Calculated properties

Q: What does PBE give for GeTa₂C₂Sn (P3m1, no. 156) (+1% biaxial strain in (0001), no Poisson relaxation)?
A: The average DOS within approximately ±0.2 eV of the Fermi level is 0.544 states/eV per atom, the strain energy per atom is 3.128 meV atom⁻¹ and the mean biaxial stress (tension positive) is 2.692 GPa.